Calculated properties

| Formula | Case | Theory | Remark | Reacting H-Cl distance at the transition state [Å] | Reacting W-O distance at the transition state [Å] | Reacting O-H distance at the transition state [Å] | Reacting W-Cl distance at the transition state [Å] |
|---|---|---|---|---|---|---|---|
| amorphous SiO2 with 4.1 OH per 100 Å² of surface | reaction O-H* + WCl5 → O-WCl4* + HCl at a full inhibitor layer of acetic acid (bound by AcOH + OH* → C2H3O2* + H2O; 3.4 per nm²), less one molecule per cell,, in-plane cell area 1.45 nm² | r2SCAN+rVV10 | an unconfirmed saddle; one patch of a glass that a learned potential made; the slab has a lower form | 1.44 | 2.03 | 1.40 | 2.67 |